Simulation summary

Calculations on Sc on Ga's site next to a vacancy of N in wurtzite GaN [P63mc] (net spin 1 μB at charge +2 and 0 μB at charge +1) with HISS (remark: this method missed its lab check) yield a double donor level (2+/+) above E_v of 0.82 eV and a double donor level (2+/+) below E_c of 3.24 eV.
Experiment gives Si (Fd-3m) a defect level above the valence band of 0.58 eV (for Ta, donor), a defect level below the conduction band of 0.43 eV (for Ta, donor) and a defect level below the conduction band of 0.22 eV (for Ta, acceptor). With HSE06, we obtain for a substitutional Ta dopant in diamond cubic Si [Fd-3m, No. 227] (remark: spin-orbit coupling matters here, and is left out; less sure for a partly filled d or f shell) a donor level (+/0) above E_v of 0.30 eV, a donor level (+/0) below E_c of 0.84 eV, an acceptor level (0/−) above E_v of 0.83 eV and an acceptor level (0/−) below E_c of 0.32 eV.
With G0W0 from r²SCAN + r²SCAN relaxation energies, we obtain for a Sb-on-Al substitution in alpha-Al2O3 (remark: the host's gap may be too narrow; not converged with the cell's size; not checked against measurements) a transition level (2+/0) above E_v of 4.88 eV.
With rev-vdW-DF2, we obtain for substitutional defect In_Sn in an unsupported 1T-SnS2 sheet one monolayer thick (remark: the same atoms are lower as another defect; such values missed their lab check) a double donor level (2+/+) above E_v of -0.69 eV, a double donor level (2+/+) below E_c of 2.17 eV and a charge-state transition energy E(+2/+1) on the absolute vacuum scale of -7.63 eV.